DFT results

Task: estimate the DFT (r2SCAN) result for interstitial H in Sc3SeS2 (Immm).
Answer: H–host binding energy for a single guest atom -0.45 eV, relaxation volume of one H interstitial 7.8 Å^3 and change in total magnetic moment of the cell on adding one H atom 0.00 μ_B